DFT results

WC-type tantalum arsenide by LDA (VWN) -> density of states within about 0.2 eV of the Fermi energy 0.146 states/eV per atom
Li4SrSe2Br2 (P4/mmm), -1.5% uniaxial strain along [110] by PW91 -> harmonic mean of the directional hole effective masses 0.858 m_e
Y4AsO4Cl (P2/m) by r²SCAN -> cell length a 6.607 Å, lattice constant b 3.839 Å, c-axis length 6.782 Å, crystallographic density Dx 5.116 g/cm^3, mean distance to the closest neighbouring atom 2.379 Å, angle β between the conventional lattice vectors a and c 90.81 degrees
Zr4C3N (R-3m), -2.25% biaxial strain parallel to (0001), zero out-of-plane strain by PET-OMAD-S (machine-learned potential) -> E_strain 21.86 meV per atom, mean biaxial stress (tension positive) -13.04 GPa
HfTiS4 (P-3m1), biaxially strained by +1% in the (0001) plane by PET-OMat-S+D3(BJ) (machine-learned potential) -> E_strain 1.927 meV per atom, mean biaxial stress (tension positive) 1.536 GPa
tetragonal lead titanate, [100] axis strained by +2.4%, remaining dimensions unchanged by r²SCAN -> theoretical Eg^dir 3.241 eV
Ca2SbF (P4/mmm) by GGA-PBEsol -> single-crystal elastic constant C44 28.67 GPa, VRH Poisson's ratio 0.218, polycrystalline P-wave velocity 4.986 km/s, transverse sound velocity vt of the polycrystalline aggregate 2.995 km/s, Debye temperature ΘD from the average sound velocity 341.4 K
Ru3Ni (Pmmm), at 2.5 GPa by rev-vdW-DF2 -> density of states within about 0.2 eV of the Fermi energy 1.236 states/eV per atom, average electron speed at the Fermi level 3.720 10⁵ m/s